Simulation summary

Q: What does a mean-field microkinetic model on RPBE//rev-vdW-DF2 (worse than guessing on published processes) give for thermal ALD of ruthenium films on Ru(101̄5) from RuO₄, with N₂H₄ as the second reactant (doses: 10 Pa for 2 s then 100 Pa for 10 s, with 5 s purges) (remark: this model missed its lab check; every site acts as a step edge in the model; no growth of Ru; that may be false, as this functional puts deposition too far uphill)?
A: The net number of Ru atoms deposited per unit area per cycle at 100 °C is 0.014 atoms/nm².

Q: What does a mean-field microkinetic model on r2SCAN+rVV10//rev-vdW-DF2 (worse than guessing on published processes) give for thermal ALD of RuSi on Ru/Si-terminated CsCl-type RuSi(110) from Ru(dmbd)(CO)3, then SiH3Cl (doses: 10 Pa for 2 s then 100 Pa for 10 s, with 5 s purges, dmbd: 2,3-dimethylbutadiene) (remark: this model missed its lab check; growth from the precursor alone may be false; the model has no sink for the precursor's carbon, so any that stays limits growth; some by-products' volatility is assumed; saturation is unsure, as dense layers rebuild the surface; self-limited growth, off the film's composition, with solid C favoured)?
A: The net number of Ru atoms deposited per unit area per cycle at 400 °C is 1.1 atoms/nm² and the net number of Si atoms deposited per unit area per cycle at 400 °C is 1.6 atoms/nm².